formula; system; theory; remark; result
2H-AlN; complex formed by Be on the Al site and a N vacancy defect, charge -1, spin 1/2, about Cs symmetry, nucleus: Al with 3 N at 1.90 to 1.91 Å, with the most spin; DD-PBE0 on HSE06 geometries; -; "quadrupole coupling constant C_Q(²⁷Al) -0.95 MHz; integrated spin magnetization in the atom's Voronoi volume 0.261 electrons"
clean Si-Co-Si trilayer-terminated CoSi2(111); "Br atom (in Br3Ti; bonded to Ti) of reacted TiBr4 (split into Br3Ti (on Co and Si) and Br (on Co and Si)), surface coverage 0.91 nm⁻²"; r2SCAN ΔSCF on r2SCAN+rVV10 geometries; "not checked against measurements; other products may be lower"; "Br 3d5/2 binding energy shift relative to Br bonded to Ti in gas-phase TiBr4 (work function of the adsorbate-free surface added) -2.71 eV; Br 3d5/2 BE shift, initial-state part (adsorbate-free surface WF added, reference: Br bonded to Ti in gas-phase TiBr4) -0.55 eV; electronic relaxation part of the work-function-corrected bromine 3d5/2 XPS shift vs. Br attached to Ti in TiBr4 vapour (Φ of the adsorbate-free surface added) -2.16 eV"
hydroxylated wz-ZnO(0001) (5.6 μ-OH nm⁻²); "surface Zn atom (bonded to 5 O, and to Cl of the adsorbate; 1.0 Å below the adsorbate-free surface's top heavy atom) beside intact adsorbed BCl3, surface coverage 0.92 nm⁻²"; r2SCAN+rVV10; "the slab has an unscreened polarization field; at best metastable, as a reacted form is lower; a bond of the surface opens"; "min. Zn-O bond distance 2.07 angstrom; longest Zn–O bond 2.21 angstrom; surface–adsorbate Zn–Cl bond length 2.61 angstrom"
single Au atom adsorbed on Rh(110); -; transition-state theory on RPBE with PBEsol's prefactor; the same calculation in r2SCAN+rVV10 missed its lab check on barriers; "surface-diffusion hop rate per path, second-lowest-barrier direction, 25 °C 0.22 s⁻¹; surface-diffusion hop rate per path, second-lowest-barrier direction, 100 °C 90 s⁻¹; surface-diffusion hop rate per path, second-lowest-barrier direction, 250 °C 87000 s⁻¹; surface-diffusion hop rate per path, second-lowest-barrier direction, 400 °C 3.9e+06 s⁻¹"